Simulation summary

Ta_Hf-doped HfS2 (P-3m1) at 11.1% site fraction, 1.7×10²¹ Ta/cm³, bulk layered material, ordered neutral dopants, lattice constants fixed at pristine r2SCAN+rVV10 values, SOC neglected by HSE06 on r2SCAN+rVV10 geometries (remark: not checked against measurements; its carriers are neither clearly free nor bound) → mean energy of the third-lowest majority-spin Ta d level in the conduction band (above the valence band edge) 3.74 eV, bottom of the third-lowest majority-spin Ta d level in the conduction band (above the valence band edge) 3.73 eV, top of the third-lowest majority-spin Ta d level in the conduction band (above the valence band edge) 3.74 eV, filling of the third-lowest majority-spin Ta d level in the conduction band 0.0 %, share on Ta of the third-lowest majority-spin Ta d level in the conduction band 30 %